First-principles data

[PW91] ordered W0.2Mo0.8 (C2/m): density of states within about 0.4 eV of the Fermi level = 0.635 states/eV per atom
[DFT (PBE)] N3Ti2Zr (P-3m1), manganese atom occupying a titanium lattice site, site fraction 1/8: density of states within about 0.4 eV of the Fermi level = 0.437 states/eV per atom, spin polarisation near the Fermi level = 9.95 %, net spin moment of the cell = 3.865 μB, largest spin moment on one atom = 3.784 μB
[DFT (PBEsol)] AuBe5-type Ni5Zr (F-43m) (remark: doubtful): density of states within about 0.4 eV of the Fermi level = 1.163 states/eV per atom, spin polarisation near the Fermi level = -13.36 %
[PBE+D3] PbSi3C3Sn, sheet (remark: doubtful): density of states within about 0.4 eV of the Fermi level = 0.213 states/eV per atom
[DFT (PBEsol)] NbO4Ti (Imm2), nitrogen atom occupying an oxygen lattice site (next to 2 Nb and 1 Ti), 6.25% N doping (remark: doubtful): density of states within about 0.4 eV of the Fermi level = 0.415 states/eV per atom
[DFT (PBEsol)] As4Sb (C2/m): density of states within about 0.4 eV of the Fermi level = 0.148 states/eV per atom
[r²SCAN+SOC] NbMoN2 (P-6m2), Sb substituting for Mo, 1 in 9: density of states within about 0.4 eV of the Fermi level = 0.346 states/eV per atom
[AM05] ordered Al0.25Ga0.75As (Pm-3m): density of states within about 0.4 eV of the Fermi level = 0.500 states/eV per atom
[PBE+D3(BJ)] Si4Ge3C (P-43m): density of states within about 0.4 eV of the Fermi level = 0.097 states/eV per atom
[LAK] Ti2CuAl (P4/mmm): density of states within about 0.4 eV of the Fermi level = 0.955 states/eV per atom
[PBE+D3(BJ)] Br2Cu (C2/m), (001) biaxial strain, ε∥ = -0.8%: density of states within about 0.4 eV of the Fermi level = 0.614 states/eV per atom
[PBE+D3(BJ)] SSeTi (P3m1): density of states within about 0.4 eV of the Fermi level = 0.276 states/eV per atom
[DFT (PBEsol)] ordered Ge2.5Si1.5C (Cm), antimony atom occupying a germanium lattice site (site 1 of 5), 20% Sb doping: density of states within about 0.4 eV of the Fermi level = 0.194 states/eV per atom
[r2SCAN meta-GGA] N8TaW7 (Pm), neutral tungsten vacancy (site 2 of 7), 32-atom supercell: density of states within about 0.4 eV of the Fermi level = 0.382 states/eV per atom
[DFT (PBEsol)] Al2Au2Th (P4/nmm), lanthanum atom occupying a thorium lattice site, 10% La doping: density of states within about 0.4 eV of the Fermi level = 0.455 states/eV per atom
[DFT (PBE)] C3Ge3Si5Sn (P1), phosphorus atom occupying a germanium lattice site (site 1 of 3), site fraction 1/6: density of states within about 0.4 eV of the Fermi level = 0.168 states/eV per atom
[DFT (PBEsol)] Au7Cs4Sn2 (R-3m): density of states within about 0.4 eV of the Fermi level = 0.263 states/eV per atom
[DFT-LDA] fluorite-type CoSi2 (Fm-3m), neutral silicon vacancy, 48-atom supercell (remark: doubtful): density of states within about 0.4 eV of the Fermi level = 0.417 states/eV per atom
[LDA+SOC] ThB6 (Pm-3m), Hf substituting for Th, 1 in 4: density of states within about 0.4 eV of the Fermi level = 0.235 states/eV per atom
[DFT (PBE)] Ti3CN2 (P-3m1), Hf substituting for Ti (next to 3 C and 3 N), 8.33% Hf: density of states within about 0.4 eV of the Fermi level = 0.371 states/eV per atom
[LAK] SnSi4C3Ge2 (P3m1): density of states within about 0.4 eV of the Fermi level = 0.132 states/eV per atom
[LAK] C3Hf2Mo (P6_3mc) (remark: doubtful: the average over energy may be far from the value at the Fermi level itself, and can even change the other way): density of states within about 0.4 eV of the Fermi level = 0.644 states/eV per atom
[optB88-vdW] Al5Ni (Cmmm), neutral aluminum vacancy (site 1 of 3), 36-atom supercell: density of states within about 0.4 eV of the Fermi level = 0.424 states/eV per atom
[DFT (PBEsol)] FeB-type SiTi, antimony atom occupying a silicon lattice site, 25% Sb doping: density of states within about 0.4 eV of the Fermi level = 0.525 states/eV per atom
[r2SCAN meta-GGA] fluorite-type AuIn2: density of states within about 0.4 eV of the Fermi level = 0.330 states/eV per atom
[r2SCAN meta-GGA] FeNiPt (P1): density of states within about 0.4 eV of the Fermi level = 0.762 states/eV per atom, spin polarisation near the Fermi level = -60.48 %, largest spin moment on one atom = 3.233 μB
[r²SCAN+rVV10] Ti8Al4CN3 (P-3m1): density of states within about 0.4 eV of the Fermi level = 0.423 states/eV per atom
[PBE+D3(BJ)] AgAuPb8 (C222): density of states within about 0.4 eV of the Fermi level = 0.465 states/eV per atom, highest zone-centre vibration of the computed cell = 128.2 cm⁻¹
[optB86b-vdW] SnCSi6 (R3m), Bi substituting for Sn, 1 in 4: density of states within about 0.4 eV of the Fermi level = 0.170 states/eV per atom
[DFT (PBE)] fcc Ti, tin on a lattice site, site fraction 1/27: density of states within about 0.4 eV of the Fermi level = 1.574 states/eV per atom
[DFT (PBE)] As2AuCoS2 (P2_1): density of states within about 0.4 eV of the Fermi level = 0.520 states/eV per atom
[DFT (PBEsol)] Ta2VC3 (I4/mmm), neutral V vacancy, 30-atom cell: density of states within about 0.4 eV of the Fermi level = 0.310 states/eV per atom